| Crystal | Symmetry | System | Functional | Remark | Result |
|---|---|---|---|---|---|
| Sc2S3 | R-3c, no. 167 | +0.8% biaxial strain in the (11-20) plane | r2SCAN | - | E(ε) − E(0) 1.152 meV atom⁻¹; average in-plane stress (tensile positive) 1.078 GPa |
| SrTiO3 | R-3 | +3% biaxial strain in the (10-10) plane | vdW-DF-cx | - | E(ε) − E(0) 14.40 meV atom⁻¹; average in-plane stress (tensile positive) 5.668 GPa |
| Al2NiMo | Fm-3m, no. 225 | +2% biaxial strain in the (001) plane | BEEF-vdW | doubtful | E(ε) − E(0) 6.646 meV atom⁻¹ |
| B3 BeTe | - | +2.25% shear strain between [110] and [001] | r2SCAN | - | E(ε) − E(0) 1.865 meV atom⁻¹; tangential stress 1.169 GPa |